Within r2SCAN, Al₃Cr₄Hf₂C₃ in C2/c is found to have an average volume per atom of 12.5 Å³ per atom.
Within r²SCAN+U, Ca12Co7FeO24 in P2 is found to have a main component Vzz of the EFG tensor at Fe of -6.49 ×10²¹ V/m² and a (Vxx − Vyy)/Vzz at the Fe site of 0.00.
Within r2SCAN, Ru₅NiY₆ in Immm is found to have a formation energy from the elements of -0.32 eV per atom.
Within r²SCAN+U, PuAgKCl₆ in P3̄1c is found to have an E_VBM − E_VBM(opposite spin) of 0.09 eV and an E_CBM(opposite spin) − E_CBM of 1.11 eV.